DFT results

1. EtSH adsorbed on Ge(100)-(2×1), with one SH and one H on each dimer, and every SH on the same side of the row, 0.78 intact molecules per nm²: rev-vdW-DF2//r2SCAN+rVV10 (remark: not checked against measurements) adsorption energy (negative if bound) -0.39 eV
2. HCHO on the Si/Ti-terminated (0001) surface of Ti₅Si₃: RPBE//rev-vdW-DF2 (remark: the same calculation in rev-vdW-DF2 missed its lab check; the program warned about an electronic state) adsorption energy (negative if bound) -2.25 eV, formation energy (against CH4(g), H2O(g) and H2(g)) 0.12 eV